r²SCAN predicts that tetragonal Sc2IrPt3Si4 (P-4m2) has a principal component of the electric field gradient at the scandium site of 1.86 ×10²¹ V/m², an EFG asymmetry parameter η at the Sc site of 0.17, a Sc NQCC (absolute value) of 9.89 MHz and a highest Sc NQR frequency of 2.11 MHz.
r²SCAN gives tetragonal Hf2Nb2Zn (I4/mmm) a principal component of the electric field gradient at the hafnium site of -0.98 ×10²¹ V/m², an EFG asymmetry parameter η at the Hf site of 0.00, a Hf NQCC (absolute value) of 79.8 MHz, a highest Hf NQR frequency of 17.1 MHz, a principal component of the electric field gradient at the niobium site of 5.08 ×10²¹ V/m² and an EFG asymmetry parameter η at the Nb site of 0.00.